Formula; Space group; System; Functional; Remark; ω_max(Γ) [cm-1]
Ga₃Li; Pm3̄m, no. 221; (111)-plane biaxial strain: -0.8%; PBE; without LO-TO splitting; 305
GaAlAsSb; R3m; +3% shear strain between [1-100] and [11-20]; SevenNet-l3i5+D3(BJ) (machine-learned potential); without LO-TO splitting; 313